Relaxed structures from a DFT study of Nb on Hf's site next to Sn on Hf's site in HfO2 (P21/c)

They can include metastable forms, forms that only their symmetry keeps from distorting, and reference structures, such as a clean host or a free molecule. Many lattices were held, and may come from another functional. Learned potentials proposed many of the starting structures, and made any amorphous part.

A supercell with the defect (46 Hf, 1 Nb, 96 O and 1 Sn atoms, charge -2, net moment 1 μB), relaxed in HSE06:
144
Lattice="-4.2489 10.3633 -5.2169 4.2489 10.3633 5.2169 11.0918 -5.1816 -5.2374" pbc="T T T"
Nb 7.706 5.424 -8.94
O 5.991 6.554 -7.965
O 6.616 3.817 -7.747
O 6.646 9.042 -7.732
O 8.139 5.963 -7.113
O 8.438 0.805 -7.025
O 3.332 6.027 -7.014
O 8.471 11.236 -7.037
Hf 5.095 4.98 -6.778
Hf 5.072 10.157 -6.764
Hf 7.291 2.351 -6.309
Hf 2.186 7.562 -6.311
Hf 7.249 7.588 -6.317
O -1.172 8.607 -6.076
O 9.036 8.586 -6.074
O 9.02 -1.747 -6.049
O 9.011 3.284 -6.022
O 3.918 3.458 -6.034
O 3.919 8.629 -6.046
O 0.625 11.623 -5.373
O 10.836 11.653 -5.356
O 10.864 -3.934 -5.343
O 5.71 1.242 -5.344
O 10.855 1.219 -5.342
O 0.629 6.442 -5.33
O 5.72 6.444 -5.328
O 5.735 11.622 -5.347
O 1.117 9.128 -5.176
O 6.22 3.93 -5.123
O 11.007 6.616 -5.143
O 6.208 9.117 -5.118
O 8.053 6.892 -4.454
O 2.954 12.073 -4.451
O 8.012 1.701 -4.393
O 2.923 6.923 -4.416
O -2.18 12.088 -4.409
O 8.038 12.095 -4.421
Hf 9.748 -2.376 -4.155
Hf 9.766 2.797 -4.155
Hf 9.788 7.97 -4.151
Hf 9.771 13.184 -4.151
Hf 4.651 2.819 -4.149
Hf -0.453 8.014 -4.147
Hf 4.642 7.994 -4.141
Hf -0.447 13.19 -4.144
Hf 4.639 13.167 -4.145
Hf 6.856 0.207 -3.714
Hf 11.994 0.219 -3.721
Hf 1.745 5.417 -3.686
Hf 6.878 5.399 -3.712
Hf 11.997 5.395 -3.707
Hf 1.755 10.573 -3.694
Hf 6.874 10.587 -3.701
Hf 11.99 10.584 -3.718
Hf 6.861 15.758 -3.691
O -1.703 9.488 -3.579
O 8.584 -0.869 -3.43
O 3.478 4.333 -3.43
O 8.59 4.314 -3.433
O 3.529 9.53 -3.439
O 8.587 9.513 -3.444
O 3.473 14.676 -3.417
O 8.561 14.667 -3.423
O 10.408 11.679 -2.752
O 0.379 11.867 -2.813
O 5.306 1.338 -2.744
O 10.419 1.331 -2.736
O 0.143 6.482 -2.717
O 5.301 6.522 -2.73
O 10.391 6.498 -2.681
O 5.317 11.708 -2.731
O 5.292 16.885 -2.724
O 0.828 8.914 -2.647
O 5.789 -1.346 -2.533
O 0.681 3.844 -2.492
O 5.778 3.851 -2.51
O 10.877 3.853 -2.456
O 5.804 9.024 -2.503
O 10.891 9.005 -2.524
O 5.773 14.213 -2.494
O 0.68 14.29 -2.475
O 2.507 0.862 -1.806
O 7.6 0.854 -1.815
O 7.601 6.048 -1.823
O 2.491 6.062 -1.816
O 12.739 6.055 -1.826
O 2.535 11.224 -1.808
O 7.61 11.228 -1.809
O 2.506 16.419 -1.816
Hf 9.332 10.141 -1.558
Hf 4.228 -0.218 -1.543
Hf -0.9 4.958 -1.527
Hf 4.207 4.978 -1.542
Hf 9.329 4.965 -1.53
Hf 4.226 10.148 -1.531
Sn -1.038 10.183 -1.54
Hf -0.893 15.333 -1.515
Hf 4.22 15.337 -1.526
Hf 1.334 2.372 -1.079
Hf 6.435 2.368 -1.096
Hf 11.549 2.38 -1.093
Hf 11.541 7.543 -1.1
Hf 1.296 7.594 -1.091
Hf 6.438 7.555 -1.092
Hf 1.354 12.733 -1.079
Hf 6.449 12.749 -1.089
Hf 1.334 17.927 -1.083
O 3.048 3.462 -0.829
O 8.15 3.458 -0.817
O 13.256 3.476 -0.811
O 3.061 8.635 -0.814
O 8.163 8.629 -0.83
O 3.058 13.838 -0.799
O 4.881 6.432 -0.12
O 9.965 6.43 -0.106
O 4.909 11.617 -0.122
O 0.241 3.91 0.115
O 5.357 3.929 0.104
O 10.451 3.924 0.122
O 5.363 9.105 0.109
O 10.465 9.101 0.081
O 5.368 14.299 0.109
O 0.231 14.355 0.105
O 0.233 19.473 0.093
O 0.355 8.977 0.279
O 2.113 6.856 0.788
O 7.179 6.911 0.798
O 12.263 6.905 0.784
O 2.212 11.999 0.78
O 7.181 12.105 0.809
O 2.076 17.242 0.789
Hf 3.782 7.985 1.074
Hf 8.899 7.985 1.065
Hf 3.807 13.166 1.084
Hf 6 5.399 1.532
Hf 6.014 10.58 1.521
O 2.613 4.31 1.81
O 2.638 9.476 1.83
O 7.742 9.514 1.767
O 2.605 14.649 1.804
O 4.442 6.539 2.498
O 4.462 11.699 2.508
O 4.947 9.039 2.72
Hf 3.365 10.139 3.693
